{"compound": "tungsten manganese boride (W3MnB4)", "space_group": "Pmm2, orthorhombic", "system": "(001)-oriented surface, B-terminated, with W, W, B, B and Mn beneath", "method": "r2SCAN", "work function [eV]": 4.55}